DFT results

When the (100) facet of ordered MgS₀.₆Te₀.₄ in I-4m2, #119 (8.6 Å film) is calculated with r²SCAN, the ionization energy is 5.68 eV.

We ran GGA-PBE on Mn substituting for Ni in B33 ZrNi in Cmcm (25% Mn) and found that its mean density of states in a window of roughly ±0.4 eV centred on EF is 0.989 states/eV per atom.

We ran SevenNet-0 (machine-learned potential) on a Si-on-Al substitution (site 3 of 5) in Al₅InN₆ in P3m1, #156 (1 in 20) and found that its substitution energy is 0.22 eV.

When Mn2FeNi in P4mm is calculated with MEAM (force field), the atomic volume is 12.0 A^3/atom.

We ran LDA on a neutral Al interstitial in GaAl5Sb6 in P3m1 (48-atom cell) and found that its maximum host-atom displacement is 2.504 Å.

When a neutral Al-on-Mn antisite in Cu2Sb-type MnAlGe in P4/nmm (24-atom cell) is calculated with GGA-PBEsol, the mean density of states in a window of roughly ±0.4 eV centred on EF is 0.533 states/eV per atom, the spin polarization around the Fermi energy is -32.83 %, the net spin magnetic moment per cell is 11.51 μB and the maximum site-projected spin moment is 2.033 μB.

When AgW₂ in Fmmm, #69 is calculated with MACE-MPA-0 (machine-learned potential) (remark: without LO-TO splitting), the ω_max(Γ) is 115 cm⁻¹.

We ran PET-OMat-S (machine-learned potential) on SnCo₂V₂Si in P-4m2, #115 and found that its atomic volume is 14.7 A^3/atom.

We ran r2SCAN+rVV10 on neutral antisite Sc on the Y sublattice (site 2 of 2) in AlScY₂O₆ in R3, #146 (40-atom cell, from the pure elements) and found that its formation energy is 0.56 eV.

When the (100) facet of Cu₅Ni₂ in C2/m, #12 (12.3 Å film) is calculated with r²SCAN, the mean density of states in a window of roughly ±0.2 eV centred on EF is 0.571 states/eV per atom.

Experiment gives bulk SiC (cubic, F-43m) a smallest direct gap of 6.0 eV (300 K). We ran PBE0@PBE on the (110) facet of beta-SiC (6.1 Å film, hydrogen-capped) and found that its computed direct band gap is 4.106 eV.

When the (11-20) surface of In2CS in R3m (9.6 Å film) is calculated with r²SCAN, the ionization energy is 4.81 eV.

We ran GGA-PBEsol on ordered Sr₀.₁₂₅Ca₀.₈₇₅ in P-6m2, #187 (remark: doubtful) and found that its mean density of states in a window of roughly ±0.4 eV centred on EF is 1.313 states/eV per atom.

When a Ga-on-Sn substitution in β-Sn₃N₄ in P6₃/m, #176 (1 in 12) is calculated with revTPSS (remark: doubtful), the net spin magnetic moment per cell is 0.320 μB and the maximum site-projected spin moment is 0.221 μB.

When Pt₄NiLa in Cmmm, #65 is calculated with SevenNet-l3i5 (machine-learned potential), the formation energy is -0.71 eV/atom.

In experiments on bulk CaCl2 (Pnnm), the band gap is 10.5 eV (single crystal, XPS and quantum yield). When the (001) surface of orthorhombic CaCl2 in Pnnm (8.2 Å film) is calculated with HSE, the computed Eg is 6.38 eV.

We ran r2SCAN+rVV10 on a sheet of LiBiCl2Br2 in Cmmm (1 layer) and found that its formation energy is -1.32 eV/atom.

We ran GGA-PBE on the (001) facet of rock salt ScN in Fm-3m, #225 (20.3 Å film) and found that its work function φ is 3.59 eV.

As measured, AgTi2 (I4/mmm) has a = 2.95 Å (MoSi2 type (C11b)). When AgTi₂ in I4/mmm, #139 is calculated with GGA-PBE, the lattice constant a is 2.936 Å, the lattice parameter c is 12.06 Å, the crystallographic density Dx is 6.506 g/cc, the average nearest-neighbor distance ⟨dNN⟩ is 2.841 Å and the minimum atomic pair distance r_min is 2.793 Å.

We ran GGA-PBEsol on the (10-10) facet of 2H-ZnS (13.1 Å film) and found that its E_surf is 0.48 J m-2.

When CaAg in Cmcm is calculated with r²SCAN, the mean density of states in a window of roughly ±0.2 eV centred on EF is 0.575 states/eV per atom and the average vF is 5.615 10⁵ m/s.

When a neutral Se vacancy defect in rock salt PbSe in Fm-3m, #225 (32-atom cell) is calculated with GGA-PBE, the average displacement of first-nearest-neighbor atoms away from the defect site is 0.024 Å and the maximum host-atom displacement is 0.024 Å.

We ran PET-MAD-S 1.6 (machine-learned potential) on Cd12S10TeSe in P1 and found that its polycrystalline shear modulus in the Voigt-Reuss-Hill approximation is 15.42 GPa, its Hill Young's modulus EH is 42.44 GPa, its max. Γ phonon freq. (computed cell) is 295.5 cm⁻¹, its Cd₆S₅Se–Cd₆S₅Te mixing energy (Cm endmembers as reference) is 0.115 meV/atom, its VRH Poisson's ratio is 0.376 and its longitudinal wave velocity of the polycrystalline aggregate is 3.969 km/s.

We ran GGA-PBE on TlGaSe2 in I4/mcm and found that its me* is 0.35 mₑ.

When a sheet of BiSbSeTe₂ in R3m, #160 (2 layers) is calculated with PBEsol+D3(BJ), the cleavage energy is 0.80 J m-2.

We ran r²SCAN on the (110) surface of NbRu2Al in Fm-3m (6.5 Å film) and found that its computed Eg is 0.00 eV.

When a S-on-N substitution (site 2 of 8) in GeSi₂N₄ in Pm, #6 (1 in 16) is calculated with rSCAN, the computed largest gap near EF is 2.570 eV and the computed HOMO-LUMO gap is 0.000 eV.

We ran LDA on a sheet of TiSSe in R3m, #160 (3 layers) (remark: doubtful: the smearing may have much effect on the result) and found that its electron affinity χ is 6.14 eV.

When bulk HfO2 (phase not stated) is measured, the smallest direct gap is 5.9 eV. We ran HSE on the (110) facet of rutile HfO₂ (10.4 Å film) and found that its computed direct band gap is 4.563 eV.

When the (100) surface of gamma-P3N5 in Imm2 (3.9 Å film) is calculated with r²SCAN, the ionization energy is 5.12 eV.

When the (11-20) facet of CuPt-ordered InAs₀.₅Sb₀.₅ (6.7 Å film) is calculated with GGA-PBEsol, the E_surf is 0.49 J m-2.

We ran PBE+D3(BJ) on a neutral Te vacancy defect (3-fold site) in rhombohedral Sb₂Te₃ (under +3% of biaxial strain in the (0001) plane, 35-atom cell) and found that its average displacement of first-nearest-neighbor atoms away from the defect site is -0.060 Å and its maximum host-atom displacement is 0.097 Å.